First-principles data

| compound | space group | system | functional | remark | r2SCAN superconducting critical temperature from the anisotropic Eliashberg equations with any spin–orbit coupling (SOC) correction applied [K] |
|---|---|---|---|---|---|
| Mg4RhPd6As6 | Im-3m | spin-orbit: if heavy | anisotropic Eliashberg theory in r2SCAN | - | 1.0 |
| Ga1 H1 Nb1 Ti2 | P4/mmm | spin-orbit: if heavy | anisotropic Eliashberg theory in r2SCAN | - | 14.2 |
| O9 Ti5 | C2/m | spin-orbit: if heavy | anisotropic Eliashberg theory in r2SCAN | - | 4.4 |
| Si1 Tc2 Y1 | Cmcm | spin-orbit: if heavy | anisotropic Eliashberg theory in r2SCAN | - | 0.4 |
| Mg1 Sc3 Tc16 Zr4 | P3m1 | spin-orbit: if heavy | anisotropic Eliashberg theory in r2SCAN | - | 18.9 |
| Cu5AgBe4 | P4mm | spin-orbit: if heavy | anisotropic Eliashberg theory in r2SCAN | - | 0.0 |
| Mo1 V1 | Fd-3m | spin-orbit: if heavy | anisotropic Eliashberg theory in r2SCAN | - | 0.2 |
| S8 Sc1 Y6 | Fm-3m | - | anisotropic Eliashberg theory in r2SCAN | - | 0.3 |
| N1 Nb1 Zr1 | P4/nmm | spin-orbit: if heavy | anisotropic Eliashberg theory in r2SCAN | - | 4.1 |
| La2Y | Cmcm | spin-orbit: if heavy | anisotropic Eliashberg theory in r2SCAN | relaxed again to a volume 8% larger than its try's | 6.8 |
| N1 Tc3 | P-6m2 | spin-orbit: if heavy | anisotropic Eliashberg theory in r2SCAN | - | 2.8 |
| V2TcC | R-3m | spin-orbit: if heavy | anisotropic Eliashberg theory in r2SCAN | - | 5.1 |
| AgGa3 | Pmm2 | spin-orbit: if heavy | anisotropic Eliashberg theory in r2SCAN | - | 4.4 |
| B4 Rh1 Ru2 Tc1 | P-6m2 | spin-orbit: if heavy | anisotropic Eliashberg theory in r2SCAN | - | 0.1 |
| AlB2 | P6/mmm | spin-orbit: if heavy | anisotropic Eliashberg theory in r2SCAN | - | 4.1 |
| Ti4O7 | C2/m | spin-orbit: if heavy | anisotropic Eliashberg theory in r2SCAN | - | 3.6 |